Simulation summary

As3Se2 [R-3m], P substituting for As (3-fold site), 1 in 21 by r2SCAN+D3(BJ) -> substitution energy E_sub 0.2 eV
Sn₂Ge₂Si₃ [Cm, No. 8], Ga_Si defect (site 4 of 6), 1 in every 18 substituted by DFT (PBEsol) (remark: doubtful: it relaxed to a cell whose proportions differ from the given one's by over 8%) -> substitution energy E_sub -0.1 eV
Zr₂Sn₂S₃Se₅ [P3m1, No. 156], As_Se defect (site 2 of 5), 1 in every 20 substituted by r2SCAN+rVV10 -> substitution energy E_sub 2.2 eV
U₃H₂O₁₀ [P1̄, No. 2], F_O defect (site 5 of 5), 1 in every 20 substituted by HSE06 hybrid DFT (remark: doubtful: it includes the strain energy of another functional's geometry) -> substitution energy E_sub -0.9 eV
SrPt₂ZnIn [I4̄m2, No. 119], Cu_Zn defect, 1 in every 5 substituted by HSE06 hybrid DFT -> substitution energy E_sub 0.6 eV
La3AuS6 [P-1], Y substituting for La (7-fold site), 1 in 9 by r2SCAN meta-GGA -> substitution energy E_sub 0.4 eV
EuCoGe₃ [I4mm, No. 107], Sb_Ge defect (6-fold site), 1 in every 15 substituted by DFT (PBEsol) -> substitution energy E_sub 0.3 eV
chalcopyrite CuBS₂, Hg_B defect, 1 in every 10 substituted by AM05 (remark: doubtful: it includes the strain energy of another functional's geometry) -> substitution energy E_sub 2.1 eV